{"compound": "Ca5SrS6", "space_group": "C2/m, #12", "system": "substitutional Sb impurity at the S site (Sb(S)) (site 1 of 2), 1 out of 18", "method": "r²SCAN", "cell spin magnetic moment [Bohr magnetons]": 1, "maximum spin magnetic moment on a single atom [Bohr magnetons]": 0.465}
{"compound": "CdPb4STe4", "space_group": "C2/m, #12", "system": "neutral Pb-site vacancy (V(Pb)) (next to 6 Te), 30-site supercell", "method": "LDA", "remark": "doubtful", "cell spin magnetic moment [Bohr magnetons]": 0.011}
{"compound": "AuCu3-type uranium trialuminide", "system": "substitutional Si impurity at the Al site (Si(Al)), 1 out of 24", "method": "AM05+SOC", "remark": "not the ground state; doubtful", "cell spin magnetic moment [Bohr magnetons]": 13.2}
{"compound": "In3S4", "space_group": "I41/amd, #141", "system": "substitutional Ni impurity at the In site (Ni(In)) (6-fold site), 1 out of 12", "method": "r²SCAN", "remark": "doubtful", "cell spin magnetic moment [Bohr magnetons]": 1.399, "maximum spin magnetic moment on a single atom [Bohr magnetons]": 1.176}